Simulation summary

When Li2ClI in Amm2 (on the lattice of In2ClI) is calculated with LDA, the calculated lowest direct band-gap energy E_dir is 3.112 eV.
When InGaPAs in P3m1 (+0.75% uniaxial strain along [0001]) is calculated with PET-OMAD-S (machine-learned potential), the ΔE vs. the undeformed cell is 0.564 meV per atom and the uniaxial tensile stress (negative in compression) is 0.967 GPa.